Within DFT-PBEsol, a freestanding 1.84 nm thick membrane with (110) surface orientation, made of cubic Ni (Fm3̄m) (15 atomic layers, 300 K, current along [1-10], by projection on atomic spheres) is found to have a share of the ballistic conductance (layer 1 from the top) of 7.0 %, a share of the ballistic conductance (layer 2 from the top) of 7.2 %, a share of the ballistic conductance (layer 3 from the top) of 5.5 %, a share of the ballistic conductance (layer 4 from the top) of 6.8 %, a share of the ballistic conductance (layer 5 from the top) of 6.6 % and a share of the ballistic conductance (layer 6 from the top) of 6.8 %.

Within HSE06+D3(BJ), V_S + O near the interface of amorphous SiO₂ on single-layer MoS₂ (1.5 Å into the monolayer MoS2 from interface 1) (remark: one site in one model; shallow levels aren't counted) is found to have a stable charge across the gap of monolayer MoS2 of 0.00 e.

Within harmonic transition-state theory on r2SCAN+rVV10//rev-vdW-DF2, the dissociation of adsorbed IrH(CO)₄ into adsorbed Ir(CO)₄ and H on NH-precovered Ir(111) (5.8 NH per nm²) (1.03 nm² cell) (remark: the same calculation in rev-vdW-DF2 missed its lab check on clean surfaces' barriers; the layer rearranges into a higher form than its reference, and a lower one may exist; may be too fast, as any rise to the separated fragments isn't counted) is found to have a log10 of the reaction probability per collision from the gas (300 °C, if the layer doesn't block it) of 0.0.

Within RPBE//rev-vdW-DF2, adsorbed SiH₄ on Ru(101̄5) with preadsorbed O at 8.9 atoms/nm² (1.35 nm² cell) (remark: the same calculation in rev-vdW-DF2 missed its lab check on clean surfaces; the layer rearranges into a higher form than its reference, and a lower one may exist; it may split as it lands; the search may have missed a lower arrangement of the layer) is found to have an adsorption energy (negative if bound) of -0.45 eV.

Within PBEsol on r2SCAN+rVV10 geometries, the 180-degree domain wall lying in (010) in ferroelectric Pca21 Hf₀.₂₅₀Zr₀.₇₅₀O₂ (with the tetragonal pattern reversed and the polar layers in register, which is locally Pbca, one random arrangement of 168 sites) (remark: not checked against measurements) is found to have a wall energy of -21 mJ/m² and a mean barrier for the wall to move one step, held flat (with oxygen staying in its cation tetrahedron) of 503 mJ/m².

A C atom (in C11H19O2; bonded to 3 H and C; one of 6 alike) of reacted 2,2,6,6-tetramethyl-3,5-heptanedione (enol) (split into C11H19O2 (on Hf) and H (on O)) on hydroxylated monoclinic HfO₂(1̄11) surface (2.3 terminal OH/nm², 2.3 bridging OH/nm²) (coverage 0.57 per nm²) was studied in r2SCAN+rVV10 (remark: other products may be lower), where its bond length C-H equals 1.09 Å, its bond length C-C equals 1.53 Å and its height above the adsorbate-free surface's top heavy atom equals 2.0 Å.

Within DFT-r2SCAN, the Be_{B}-Hᵢ associate in hexagonal BN (at the measured lattice, charge 0, Cs symmetry, atom: the defect's H, with 1 N as neighbours) is found to have a distance H···N (to the nearest acceptor that the N-H faces) of 2.38 Å, a distance N···N (to the nearest acceptor that the N-H faces) of 3.41 Å and an angle N-H···N (to the nearest acceptor that the N-H faces) of 180 degrees.

the gas-phase metathesis of MoBr₄ with SiH₃N(CH₃)₂ to form Mo(N(CH₃)₂)Br₃ and SiH₃Br was studied in transition-state theory with Eckart tunneling on ωB97M-V//ωB97X-D3(BJ) (remark: not checked against measurements; a lower saddle may exist; overstated, as the saddle lies below the reactants), where its log10 of the reaction probability per collision (100 °C, high-pressure limit) equals -6.4, its log10 of the reaction probability per collision (200 °C, high-pressure limit) equals -6.4, its log10 of the reaction probability per collision (300 °C, high-pressure limit) equals -6.3 and its log10 of the reaction probability per collision (400 °C, high-pressure limit) equals -6.2.